Computed values

crystal & case & functional & remark & segregation energy from its most stable site in bulk Cu (negative if bound) (most stable site) [eV] \\
\hline
Ni at the Σ9 (221)[1-10] symmetric tilt boundary in face-centred cubic Cu & GB solute coverage = 1.3 atoms nm⁻² & PBEsol & the same calculation in r2SCAN missed its lab check; the solute's site lies off the boundary plane & 0.00 \\